formula, symmetry, method, remark, formation energy [eV per atom]
FeIr2Ni8, C2/m, MACE-MPA-0 (machine-learned potential), -, -0.02
Cd4HgS4Se, "Cm, no. 8", GGA-PBEsol, -, -0.54
BaCu2Se2, Pnma, LDA, doubtful: it includes the strain energy of another functional's geometry, -0.94
Ti3TaNb3C7, "R3m, no. 160", GGA-PBEsol, -, -0.79
TaV5CrGa, Pmm2, HSE06, -, 0.05
FeAl3Si2, "Pbcn, no. 60", HSE06, -, -0.05
In6GaAs7, "R3m, no. 160", BEEF-vdW, -, -0.23
Pt2Ni3GeSi3, "Amm2, no. 38", GGA-PBEsol, -, -0.46
Sc6PtSe2, "P-62m, no. 189", LDA, -, -1.07
Sr2Pt2Pd2P3, "I-4m2, no. 119", GGA-PBEsol, -, -0.98
HfNiGa, "P-62m, no. 189", GGA-PBEsol, -, -0.69
InGaSeS, "Ima2, no. 46", GGA-PBEsol, -, -0.50
MgPd2, "Pnma, no. 62", r²SCAN, -, -0.59
Ga5Al2N5P2, Cm, GGA-PBEsol, -, -0.57
PtAuGa2, "Pmc21, no. 26", r²SCAN+SOC, doubtful: it includes the strain energy of another functional's geometry, -0.48
NiPd7Cu4Sn4, "P-43m, no. 215", MACE-MPA-0 (machine-learned potential), -, -0.36